A nanosheet of Bi2Po3 (bilayer, 0° twist, Po over deeper-lying Po) was studied in r2SCAN+D3(BJ), where its ionization potential equals 4.8 eV.

Within r2SCAN meta-GGA, a sheet of CaMgSbI (two layers, parallel, I over Ca) is found to have an ionization potential of 5.4 eV.